Computed values

HgSe2Zn (Pmc21) by DFT-r2SCAN → hole mass (harmonic mean over directions) 0.127 m_e
Cs2K2ZrSe4 (C222) by DFT-PBEsol → volume 48 Å³/atom
Co3Hf2Y2 (R-3m) by DFT-r2SCAN → energy of formation -0.2 eV/atom
C4Cl3CoGeO4 (R3), P = 1 GPa by HSE06+D3(BJ) (remark: doubtful) → hole mass (harmonic mean over directions) 7.635 m_e